Calculated properties

Within PBEsol on HSE06 geometries, Sb at the N position in AlN (charge -1, spin 1/2, about Cs symmetry, nucleus: Al with 4 N at 1.90 to 1.94 Å, 3.24 Å from the atom with the most spin) is found to have a quadrupole coupling eQVzz/h of ²⁷Al of 4.10 MHz and a net spin on the atom (in its Voronoi cell) of 0.012 electrons.